formula & symmetry & functional & remark & result \\
\hline
Sr2AcYO4I2 & Amm2 & MACE-MPA-0+D3(BJ) (machine-learned potential) & - & highest Gamma-point phonon wavenumber of the calculated cell 594.3 cm^-1 \\
MgZn3Pt6Si2 & R3m & DFT-PBEsol & - & highest Gamma-point phonon wavenumber of the calculated cell 507.4 cm^-1 \\
La2Cu4As2P & C2221 & PET-OMat-S (machine-learned potential) & - & highest Gamma-point phonon wavenumber of the calculated cell 299.9 cm^-1; formation energy referenced to the I$\bar{4}$m2 phases of La$_2$Cu$_4$P$_3$ and La$_2$Cu$_4$As$_3$ 14.20 meV atom⁻¹ \\
Sr$_3$PbCu$_2$O$_6$ & C2, #5 & DFT-PBEsol & - & highest Gamma-point phonon wavenumber of the calculated cell 516.3 cm^-1; highest spin moment of any atom 0.199 μ_B \\
LuScV3O8 & Cm & SevenNet-0 (machine-learned potential) & - & highest Gamma-point phonon wavenumber of the calculated cell 612.2 cm^-1 \\
Mg$_4$SnGeO$_8$ & Cm, #8 & rigid-ion Morse (force field) & - & highest Gamma-point phonon wavenumber of the calculated cell 808.0 cm^-1 \\
Ba$_2$Pb$_2$HfZr$_3$O$_{12}$ & P$\bar{4}$m2, #115 & SevenNet-l3i5 (machine-learned potential) & - & highest Gamma-point phonon wavenumber of the calculated cell 792.9 cm^-1 \\
Zr$_5$Ni$_3$ & P$\bar{4}$m2, #115 & SevenNet-0 (machine-learned potential) & - & highest Gamma-point phonon wavenumber of the calculated cell 251.1 cm^-1 \\
TiAg$_4$Al & Cmmm, #65 & PET-MAD-S 1.6 (machine-learned potential) & - & highest Gamma-point phonon wavenumber of the calculated cell 239.2 cm^-1 \\
TaW$_3$Al$_{12}$ & Immm, #71 & PET-OMAD-S (machine-learned potential) & - & highest Gamma-point phonon wavenumber of the calculated cell 406.0 cm^-1; formation energy referenced to the I4/mmm phases of TaAl$_3$ and WAl$_3$ -4.597 meV atom⁻¹ \\
AgAuN2O6 & P2 & MACE-MPA-0+D3(BJ) (machine-learned potential) & - & highest Gamma-point phonon wavenumber of the calculated cell 1406 cm^-1 \\
InGa$_3$As$_2$Sb$_2$ & Fmm2, #42 & DFT-r2SCAN & - & highest Gamma-point phonon wavenumber of the calculated cell 241.6 cm^-1; formation energy referenced to the P$\bar{4}$m2 phases of Ga$_2$AsSb and In$_2$AsSb 10.45 meV atom⁻¹ \\
SrPb2C3O9 & C2 & MACE-MPA-0 (machine-learned potential) & - & highest Gamma-point phonon wavenumber of the calculated cell 1399 cm^-1 \\
Li2TlICl2 & I-42m & MACE-MPA-0 (machine-learned potential) & - & highest Gamma-point phonon wavenumber of the calculated cell 351.4 cm^-1; formation energy referenced to the P$\bar{4}$m2 phases of Li$_2$TlI$_3$ and Li$_2$TlCl$_3$ -2.989 meV atom⁻¹ \\
CuAg$_2$InTiSe$_4$ & P$\bar{4}$2m, #111 & MACE-MPA-0 (machine-learned potential) & - & highest Gamma-point phonon wavenumber of the calculated cell 277.9 cm^-1 \\
LiZrCuAu$_3$ & R3m, #160 & MACE-MPA-0 (machine-learned potential) & - & highest Gamma-point phonon wavenumber of the calculated cell 295.4 cm^-1 \\
K$_2$Sr$_2$Ge$_2$O$_7$ & P$\bar{3}$, #147 & DFT-PBEsol & - & highest Gamma-point phonon wavenumber of the calculated cell 839.4 cm^-1 \\
Ba$_2$Pb$_2$Hf$_3$ZrO$_{12}$ & P$\bar{4}$m2, #115 & SevenNet-l3i5 (machine-learned potential) & - & highest Gamma-point phonon wavenumber of the calculated cell 793.4 cm^-1 \\
Zr$_4$HF$_3$ & I$\bar{4}$2m, #121 & SevenNet-0 (machine-learned potential) & doubtful: it relaxed to a cell whose proportions differ from the given one's by over 8% & highest Gamma-point phonon wavenumber of the calculated cell 1183 cm^-1; formation energy referenced to the P42/mmc phases of ZrH and ZrF 8.552 meV atom⁻¹ \\
Ba2CaMgN8 & C2 & PET-OMat-S (machine-learned potential) & - & highest Gamma-point phonon wavenumber of the calculated cell 1565 cm^-1 \\
Ca$_2$ScCuO$_6$ & Fm$\bar{3}$m, #225 & SevenNet-0 (machine-learned potential) & - & highest Gamma-point phonon wavenumber of the calculated cell 768.8 cm^-1 \\
HfZr$_2$TiS$_6$O$_2$ & C2, #5 & SevenNet-l3i5 (machine-learned potential) & - & highest Gamma-point phonon wavenumber of the calculated cell 649.9 cm^-1 \\
NbV$_5$MoMn & Amm2, #38 & SevenNet-0 (machine-learned potential) & - & highest Gamma-point phonon wavenumber of the calculated cell 249.4 cm^-1; formation energy referenced to the Cmmm phases of Nb$_6$MoMn and V$_6$MoMn -1.846 meV atom⁻¹ \\
K$_2$NaP & P6$_3$mc, #186 & DFT-PBEsol & - & highest Gamma-point phonon wavenumber of the calculated cell 210.9 cm^-1 \\